First-principles data

With r2SCAN, we obtain for a pair of substitutional tantalum (replacing ruthenium) and interstitial carbon atoms in ruthenium (space group P6_3/mmc) (supercell of 96 sites, pair distance 2.12 Å, 4 shared host neighbours, C with 5 neighbouring Ru) a change in relaxation volume upon pair formation of -0.2 Å³, a maximum host-atom displacement of 0.14 Å, a Bader charge on Ta of 1.45 e, a shortest Ta-Ru interatomic distance of 2.59 Å, an off-centre shift of tantalum relative to its lattice site of 0.13 Å and a Bader charge on C of -0.98 e.
With r2SCAN, we obtain for a pair of substitutional nickel (replacing copper) and interstitial hydrogen atoms in copper (space group Fm-3m) (supercell of 108 sites, pair distance 1.55 Å, 3 shared host neighbours, H with 3 neighbouring Cu) a change in relaxation volume upon pair formation of 1.2 Å³, a maximum host-atom displacement of 0.08 Å, a Bader charge on Ni of 0.00 e, a shortest Ni-Cu interatomic distance of 2.46 Å, an off-centre shift of nickel relative to its lattice site of 0.09 Å and a Bader charge on H of -0.27 e.